DFT results

Crystal & Symmetry & Theory & Remark & Result \\
\hline
PuOsB$_{4}$ & Cmmm, orthorhombic & r2SCAN meta-GGA & - & elastic constant (C44) 226 GPa; elastic constant (C55) 193 GPa; elastic constant (C66) 209 GPa \\
V$_{3}$Se$_{2}$S$_{2}$ & C2/m, monoclinic & r2SCAN meta-GGA & - & elastic constant (C46) 10.2 GPa \\
Fe$_{4}$Ni$_{3}$Pt$_{4}$ & Immm, orthorhombic & r2SCAN meta-GGA & - & elastic constant (C44) 98.6 GPa; elastic constant (C55) 64.1 GPa; elastic constant (C66) 123 GPa \\
BaLaPd$_{2}$P$_{2}$ & P$\bar{3}$m1, trigonal & r2SCAN meta-GGA & - & elastic constant (C11) 160 GPa; elastic constant (C12) 81.6 GPa; elastic constant (C13) 46.0 GPa; elastic constant (C33) 133 GPa; elastic constant (C44) 34.1 GPa; elastic constant (C14) -1.1 GPa \\
Nb4BBi2 & I4/m & r2SCAN meta-GGA & - & elastic constant (C11) 174 GPa; elastic constant (C12) 49.1 GPa; elastic constant (C13) 79.8 GPa; elastic constant (C33) 276 GPa; elastic constant (C44) 74.1 GPa; elastic constant (C66) 64.2 GPa \\
Mg2Rh5B4 & Fmmm & r2SCAN meta-GGA & - & elastic constant (C11) 332 GPa; elastic constant (C12) 97.6 GPa; elastic constant (C13) 90.8 GPa; elastic constant (C22) 262 GPa; elastic constant (C23) 128 GPa; elastic constant (C33) 395 GPa \\
MgPd$_{12}$Bi$_{3}$ & P4/mmm, tetragonal & r2SCAN meta-GGA & - & elastic constant (C11) 195 GPa; elastic constant (C12) 116 GPa; elastic constant (C13) 120 GPa; elastic constant (C33) 181 GPa; elastic constant (C44) 57.1 GPa; elastic constant (C66) 50.2 GPa \\
BaGeV2O8 & C2/m & r2SCAN meta-GGA & - & elastic constant (C44) 39.8 GPa; elastic constant (C55) 30.7 GPa; elastic constant (C66) 38.6 GPa; elastic constant (C15) -20.1 GPa; elastic constant (C25) -9.9 GPa; elastic constant (C35) -8.3 GPa \\
K2Ag2SnSe4 & P2/c & r2SCAN+rVV10 & - & elastic constant (C44) 17.2 GPa; elastic constant (C55) 11.3 GPa; elastic constant (C66) 14.0 GPa; elastic constant (C15) 6.3 GPa; elastic constant (C25) -2.8 GPa; elastic constant (C35) -2.1 GPa \\
ScMn$_{2}$Al$_{5}$ & I4/mmm, tetragonal & r2SCAN meta-GGA & - & elastic constant (C11) 177 GPa; elastic constant (C12) 36.1 GPa; elastic constant (C13) 39.7 GPa; elastic constant (C33) 183 GPa; elastic constant (C44) 92.5 GPa; elastic constant (C66) 92.7 GPa \\
thallium(III) iodate & R$\bar{3}$, rhombohedral & r2SCAN+rVV10 & - & elastic constant (C11) 71.0 GPa; elastic constant (C12) 35.5 GPa; elastic constant (C13) 26.5 GPa; elastic constant (C33) 47.2 GPa; elastic constant (C44) 21.9 GPa; elastic constant (C14) -4.8 GPa \\
C6H4BO2Br & C2/c & r2SCAN+rVV10 & - & elastic constant (C11) 26.0 GPa; elastic constant (C12) 0.9 GPa; elastic constant (C13) 3.4 GPa; elastic constant (C22) 42.2 GPa; elastic constant (C23) 4.4 GPa; elastic constant (C33) 19.4 GPa \\
Ti$_{2}$AlC & R3m, rhombohedral & r2SCAN meta-GGA & - & elastic constant (C11) 319 GPa; elastic constant (C12) 70.1 GPa; elastic constant (C13) 60.0 GPa; elastic constant (C33) 291 GPa; elastic constant (C44) 110 GPa; elastic constant (C14) -1.4 GPa \\
Ca$_{5}$N$_{2}$S$_{2}$ & C2/m, monoclinic & r2SCAN meta-GGA & - & elastic constant (C44) 46.9 GPa; elastic constant (C55) 43.8 GPa; elastic constant (C66) 43.7 GPa; elastic constant (C15) -3.8 GPa; elastic constant (C25) -4.6 GPa; elastic constant (C35) 15.1 GPa \\
CsYbI$_{3}$ & Pnma, orthorhombic & r2SCAN+rVV10 & - & elastic constant (C44) 8.4 GPa; elastic constant (C55) 12.8 GPa; elastic constant (C66) 9.1 GPa \\
Mg2Au4InSn & R-3m & r2SCAN meta-GGA & elastically unstable & elastic constant (C11) 120 GPa; elastic constant (C12) 84.5 GPa; elastic constant (C13) 73.5 GPa; elastic constant (C33) 118 GPa; elastic constant (C44) 7.7 GPa; elastic constant (C14) -12.5 GPa \\
Y$_{3}$Ni$_{2}$Zn$_{4}$ & C2/m, monoclinic & r2SCAN meta-GGA & - & elastic constant (C46) -3.7 GPa \\
Ti$_{3}$Zn$_{2}$Al$_{4}$ & C2/m, monoclinic & r2SCAN meta-GGA & - & elastic constant (C44) 92.3 GPa; elastic constant (C55) 86.4 GPa; elastic constant (C66) 86.9 GPa; elastic constant (C15) -4.0 GPa; elastic constant (C25) -10.2 GPa; elastic constant (C35) -8.8 GPa \\
SrBiMn$_{2}$O$_{6}$ & Cm, monoclinic & r2SCAN+U & - & elastic constant (C46) 0.6 GPa \\
Mo$_{2}$Pt$_{9}$Zn & P4/mmm, tetragonal & r2SCAN meta-GGA & - & elastic constant (C11) 358 GPa; elastic constant (C12) 213 GPa; elastic constant (C13) 208 GPa; elastic constant (C33) 349 GPa; elastic constant (C44) 120 GPa; elastic constant (C66) 121 GPa \\
MgMn$_{5}$Ti(PO$_{4}$)$_{6}$ & P1, triclinic & r2SCAN+U & - & elastic constant (C24) 0.7 GPa; elastic constant (C25) 0.2 GPa; elastic constant (C26) 17.1 GPa; elastic constant (C34) -3.5 GPa; elastic constant (C35) 12.3 GPa; elastic constant (C36) 4.7 GPa \\
Bi$_{2}$CuF$_{12}$ & P$\bar{1}$, triclinic & r2SCAN+rVV10 & - & elastic constant (C11) 45.0 GPa; elastic constant (C12) 15.1 GPa; elastic constant (C13) 16.0 GPa; elastic constant (C22) 74.7 GPa; elastic constant (C23) 20.5 GPa; elastic constant (C33) 45.7 GPa \\
Ca$_{3}$Ni$_{4}$Al$_{2}$ & C2/m, monoclinic & r2SCAN meta-GGA & - & elastic constant (C46) 5.5 GPa \\
Na2Cu2Si4O11·2H2O & P-1 & r2SCAN meta-GGA & - & elastic constant (C44) 21.5 GPa; elastic constant (C55) 44.5 GPa; elastic constant (C66) 46.8 GPa; elastic constant (C14) 4.2 GPa; elastic constant (C15) -17.6 GPa; elastic constant (C16) 1.7 GPa \\
SrSnGeO$_{5}$ & C2/c, monoclinic & r2SCAN meta-GGA & elastically unstable & elastic constant (C46) 28.8 GPa \\
LaCoZn2 & Cmcm & r2SCAN meta-GGA & - & elastic constant (C44) 42.8 GPa; elastic constant (C55) 70.8 GPa; elastic constant (C66) 38.0 GPa \\
Bi$_{2}$InSe$_{4}$ & R$\bar{3}$m, rhombohedral & r2SCAN+rVV10 & - & elastic constant (C11) 57.0 GPa; elastic constant (C12) 29.9 GPa; elastic constant (C13) 28.6 GPa; elastic constant (C33) 42.2 GPa; elastic constant (C44) 19.5 GPa; elastic constant (C14) 10.9 GPa \\
Y$_{6}$Pt$_{2}$C & P2$_{1}$/c, monoclinic & r2SCAN meta-GGA & - & elastic constant (C46) 0.5 GPa \\
RbSb$_{2}$F$_{7}$ & P2$_{1}$/c, monoclinic & r2SCAN+rVV10 & - & elastic constant (C11) 33.5 GPa; elastic constant (C12) 26.3 GPa; elastic constant (C13) 12.0 GPa; elastic constant (C22) 55.1 GPa; elastic constant (C23) 18.0 GPa; elastic constant (C33) 36.7 GPa \\
Sc$_{3}$AlC$_{4}$ & Immm, orthorhombic & r2SCAN meta-GGA & - & elastic constant (C11) 294 GPa; elastic constant (C12) 78.6 GPa; elastic constant (C13) 83.8 GPa; elastic constant (C22) 460 GPa; elastic constant (C23) 52.5 GPa; elastic constant (C33) 383 GPa \\
ZrSe$_{2}$S & P2$_{1}$/m, monoclinic & r2SCAN+rVV10 & - & elastic constant (C46) -0.9 GPa \\
As$_{2}$Se$_{2}$S & R$\bar{3}$m, rhombohedral & r2SCAN+rVV10 & - & elastic constant (C11) 129 GPa; elastic constant (C12) 28.3 GPa; elastic constant (C13) 18.1 GPa; elastic constant (C33) 41.0 GPa; elastic constant (C44) 15.8 GPa; elastic constant (C14) -7.6 GPa \\